Computed values

According to HSE06 hybrid DFT, CdFeO2 (P4/mmm, tetragonal) has a highest spin magnetic moment among all atomic sites of 3.674 Bohr magnetons. At the GGA-PBE level, β-BLuO3 (ε_biax = +2% in the (0001) plane) shows a calculated band gap of 5.2 eV.